Ru3CuAl2 in P-3m1, (10-10) surface, 14.5 Å film by HSE12s (remark: doubtful: it includes the strain energy of another functional's geometry) -> surface energy 2.3 J/m²
(110)-oriented CrMo4Ta3 surface in P4/mmm, 4.5 Å thick layer by HSEsol (remark: doubtful: it includes the strain energy of another functional's geometry) -> surface energy 3.2 J/m²
(100)-oriented GaHf2Zn2 surface in Cmmm, 10.5 Å thick layer by PET-OMat-S (machine-learned potential) -> surface energy 1.5 J/m²
(11-20)-oriented CdHgMg2Te4 surface in P3m1, 6.9 Å thick layer by DFT-PBEsol -> surface energy 0.3 J/m²
(11-20)-oriented AuSiY surface in P63mc, 10.6 Å thick layer by DFT (LDA) (remark: doubtful: it includes the strain energy of another functional's geometry) -> surface energy 1.7 J/m²
(100)-oriented Mo5Nb2Ta surface in I4/mmm, 4.5 Å thick layer by DFT-PBEsol -> surface energy 2.9 J/m²
(100)-oriented Sc5SnTe5 surface in C2/m, 12.2 Å thick layer by r2SCAN+SOC (remark: doubtful: it includes the strain energy of another functional's geometry) -> surface energy 1.0 J/m²
(110)-oriented CdHgTe2 surface in I-42d, 9.2 Å thick layer by DFT-HSE06 -> surface energy 0.2 J/m²